Simulation summary

## Nb2W3Mo4 (P-3m1), (10-10) surface, 7.7 Å film
mBEEF results
E_vac − EF: 4.03 eV

## epsilon-FeSi, (001) surface, 8.8 Å film
r²SCAN+rVV10 results
E_vac − EF: 4.47 eV

## cubic Fr₂WBr₆ (#225), (111) surface, 18.5 Å film
r²SCAN+rVV10 results
E_vac − EF: 4.06 eV

## tetragonal Ga₂Al (#123), (001) surface, 6.1 Å film
r2SCAN results
E_vac − EF: 4.62 eV